antipolar Pbca phase of Hf$_{0.5}$Zr$_{0.5}$O$_2$ with Mg substituted on 3.12% of the cation sites and 1.56% of the O sites vacant for charge compensation, epitaxial constraint: polar phase (111), biaxial strain -1%, orientation of lowest energy for this phase, 1 SQS, Zr$_{16}$Hf$_{15}$MgO$_{63}$
functional: LDA
remark: not checked against measurements
shortest pseudocubic lattice parameter: 4.960 angstrom
median of the three pseudocubic lattice parameters: 5.010 angstrom
longest cell edge in the pseudocubic setting: 5.173 angstrom

ZrO$_2$ in the tetragonal P42/nmc phase with 6.25% lanthanum and 6.25% niobium substitution on the cation sublattice, cell and ions relaxed to zero stress, single Zr$_{28}$La$_2$Nb$_2$O$_{64}$ SQS cell
functional: GGA-PBEsol
remark: not checked against measurements
shortest pseudocubic lattice parameter: 5.096 angstrom
median of the three pseudocubic lattice parameters: 5.120 angstrom
longest cell edge in the pseudocubic setting: 5.198 angstrom

Er-doped m-ZrO$_2$ (P21/c), 6.25 cat% Er, with 1.56% compensating O vacancies, epitaxial constraint: polar phase (001), biaxial strain +2%, orientation of lowest energy for this phase, 1 SQS, Zr$_{30}$Er$_2$O$_{63}$
functional: r2SCAN+rVV10
remark: not checked against measurements
shortest pseudocubic lattice parameter: 5.177 angstrom
median of the three pseudocubic lattice parameters: 5.179 angstrom
longest cell edge in the pseudocubic setting: 5.385 angstrom

antipolar orthorhombic ZrO$_2$ (Pbca) with 3.12 cat.% La, 3.12 cat.% Ga and charge-compensating oxygen vacancies (1.56% of O sites), cell and ions relaxed to zero stress, single Zr$_{30}$LaGaO$_{63}$ SQS cell
functional: GGA-PBEsol
remark: not checked against measurements
shortest pseudocubic lattice parameter: 5.026 angstrom
median of the three pseudocubic lattice parameters: 5.084 angstrom
longest cell edge in the pseudocubic setting: 5.246 angstrom

tetragonal (P42/nmc) Hf0.5Zr0.5O2, clamped to the polar phase's (001) plane at -2% biaxial strain, in its own lowest orientation, one quasi-random Hf16Zr16O64 cell
functional: r2SCAN+rVV10
remark: not checked against measurements
shortest pseudocubic lattice parameter: 4.939 angstrom
median of the three pseudocubic lattice parameters: 5.145 angstrom
longest cell edge in the pseudocubic setting: 5.209 angstrom

HfO$_2$ in the antipolar Pbca structure, dual-substituted on the cation sublattice with 12.5% La and 6.25% W, cell and ions relaxed to zero stress, single Hf$_{26}$La$_4$W$_2$O$_{64}$ SQS cell
functional: GGA-PBEsol
remark: not checked against measurements
shortest pseudocubic lattice parameter: 5.076 angstrom
median of the three pseudocubic lattice parameters: 5.120 angstrom
longest cell edge in the pseudocubic setting: 5.279 angstrom

antipolar o-Hf$_{0.75}$Zr$_{0.25}$O$_2$ (Pbca) with uncompensated V_O on 3.12% of O sites, cell and ions relaxed to zero stress, single Hf$_{24}$Zr$_8$O$_{62}$ SQS cell
functional: r2SCAN+rVV10
remark: not checked against measurements
shortest pseudocubic lattice parameter: 5.002 angstrom
median of the three pseudocubic lattice parameters: 5.038 angstrom
longest cell edge in the pseudocubic setting: 5.228 angstrom

HfO$_2$ in the monoclinic P21/c phase, lattice-matched to the polar phase's (011) plane under -3% biaxial strain, in its own preferred orientation by energy
functional: r²SCAN
remark: not checked against measurements
shortest pseudocubic lattice parameter: 5.089 angstrom
median of the three pseudocubic lattice parameters: 5.146 angstrom
longest cell edge in the pseudocubic setting: 5.382 angstrom

P42/nmc ZrO$_2$ containing 6.25 cation% Gd, 3.12 cation% Ge and compensating vacancies on 1.56% of O sites, cell and ions relaxed to zero stress, single Zr$_{29}$Gd$_2$GeO$_{63}$ SQS cell
functional: GGA-PBEsol
remark: not checked against measurements
shortest pseudocubic lattice parameter: 5.094 angstrom
median of the three pseudocubic lattice parameters: 5.094 angstrom
longest cell edge in the pseudocubic setting: 5.154 angstrom

non-polar orthorhombic (Pbcn) HfO2 with Lu on 12.5% of the cation sites and Nb on 12.5% of the cation sites, stress-free, one quasi-random Hf24Lu4Nb4O64 cell
functional: r²SCAN
remark: not checked against measurements
shortest pseudocubic lattice parameter: 4.914 angstrom
median of the three pseudocubic lattice parameters: 5.228 angstrom
longest cell edge in the pseudocubic setting: 5.752 angstrom

non-polar orthorhombic HfO$_2$ (space group Pbcn) doped with 6.25 cat.% Al and charge-balanced by oxygen vacancies on 1.56% of oxygen sites, epitaxial constraint: polar phase (001), biaxial strain 0%, orientation of lowest energy for this phase, 1 SQS, Hf$_{30}$Al$_2$O$_{63}$
functional: GGA-PBEsol
remark: not checked against measurements
shortest pseudocubic lattice parameter: 4.998 angstrom
median of the three pseudocubic lattice parameters: 5.219 angstrom
longest cell edge in the pseudocubic setting: 5.549 angstrom

t-phase Hf$_{0.5}$Zr$_{0.5}$O$_2$ (P42/nmc) with 12.5% Cr (cation-site basis) and 3.12% compensating O vacancies (O-site basis), cell and ions relaxed to zero stress, single Hf$_{14}$Zr$_{14}$Cr$_4$O$_{62}$ SQS cell
functional: GGA-PBEsol
remark: not checked against measurements; the tetragonal cell is distorted, and is tetragonal only on average
shortest pseudocubic lattice parameter: 5.029 angstrom
median of the three pseudocubic lattice parameters: 5.058 angstrom
longest cell edge in the pseudocubic setting: 5.122 angstrom

ZrO$_2$ in the tetragonal P42/nmc phase with 6.25% strontium and 6.25% molybdenum substitution on the cation sublattice, cell and ions relaxed to zero stress, single Zr$_{28}$Sr$_2$Mo$_2$O$_{64}$ SQS cell
functional: HSE
remark: not checked against measurements
shortest pseudocubic lattice parameter: 5.110 angstrom
median of the three pseudocubic lattice parameters: 5.140 angstrom
longest cell edge in the pseudocubic setting: 5.229 angstrom

m-phase HfO$_2$ (P21/c) containing aluminum at 6.25% and niobium at 6.25% of all cations, epitaxial constraint: polar phase (001), biaxial strain -2%, orientation of lowest energy for this phase, 1 SQS, Hf$_{28}$Al$_2$Nb$_2$O$_{64}$
functional: GGA-PBEsol
remark: not checked against measurements
shortest pseudocubic lattice parameter: 4.881 angstrom
median of the three pseudocubic lattice parameters: 5.126 angstrom
longest cell edge in the pseudocubic setting: 5.317 angstrom

Ce-doped t-Hf$_{0.5}$Zr$_{0.5}$O$_2$ (P42/nmc, 37.5% Ce on cation sites), cell and ions relaxed to zero stress, single Ce$_{12}$Hf$_{10}$Zr$_{10}$O$_{64}$ SQS cell
functional: r2SCAN+rVV10
shortest pseudocubic lattice parameter: 5.206 angstrom
median of the three pseudocubic lattice parameters: 5.213 angstrom
longest cell edge in the pseudocubic setting: 5.283 angstrom

antipolar orthorhombic HfO$_2$ (Pbca) with 6.25 cat.% La, 6.25 cat.% Sc and charge-compensating oxygen vacancies (3.12% of O sites), cell and ions relaxed to zero stress, single Hf$_{28}$La$_2$Sc$_2$O$_{62}$ SQS cell
functional: r²SCAN
remark: not checked against measurements
shortest pseudocubic lattice parameter: 5.026 angstrom
median of the three pseudocubic lattice parameters: 5.118 angstrom
longest cell edge in the pseudocubic setting: 5.257 angstrom